First-principles data

r²SCAN ΔSCF on HSE06 geometries run on Si(001) with an overlayer of SiO2 (model 3), Si atom (bonded to 1 O at 1.66 Å and 3 Si at 2.37 to 2.61 Å; 1.4 Å from the defect's centre; 0.9 Å into the Si from the interface) at an O vacancy (charge 0; 0.4 Å into the Si from the interface) in a stack (remark: atoms' shifts narrowly missed their lab check; one small model of the interface; the frozen core made Si's shifts 12% too large in test molecules) finished: core-level Si 2p binding-energy shift (relative to the same atom without the defect) = -0.63 eV
PBEsol ΔSCF on r²SCAN geometries run on diamond cubic Si (Fd-3m), Se on Si's site next to Se on Si's site, charge +2, atom: Si with 3 Si at 2.32 to 2.36 Å and 1 Se at 2.39 Å, 2.4 Å from the defect (remark: such values missed their lab check; one k-point can split like atoms by about 0.3 eV; the frozen core may make Si's shifts 10 to 20% too large) finished: core-level Si 2p binding-energy shift (relative to the perfect crystal) = 1.15 eV
r²SCAN ΔSCF run on α-quartz silicon(IV) oxide (P3221), N_i, charge -1, atom: Si with 3 O at 1.62 to 1.63 Å and 1 N at 1.70 Å, 1.7 Å from the defect (remark: such values missed their lab check; the frozen core may make Si's shifts 10 to 20% too large) finished: core-level Si 2p binding-energy shift (relative to the perfect crystal) = -1.35 eV, initial-state part of the Si 2p shift (relative to the perfect crystal) = -1.12 eV, final-state (screening) part of the Si 2p shift (relative to the perfect crystal) = -0.23 eV
HSE06 ΔSCF run on SiO2 on Si0.5Ge0.5(001) strained to Si, Si atom (bonded to 2 O at 1.67 Å, 1 B at 1.94 Å and 1 Ge at 2.42 Å; bonded to the added B; 0.5 Å into the amorphous SiO2 from the interface) at a Si dangling bond (backed by two Si and one Ge, a centre of the Pb family) with B in place of the Si (charge -1; spin moment 1 μB; 1.1 Å into the Si0.5Ge0.5 from the interface) in a stack (remark: atoms' shifts narrowly missed their lab check; one small model of the interface; the alloy is an ordered stand-in; the mean of any spin-split line; the frozen core made Si's shifts 12% too large in test molecules; includes this model's interface dipole) finished: core-level Si 2p binding-energy shift (relative to the mean line inside the Si0.5Ge0.5 without the defect) = 1.05 eV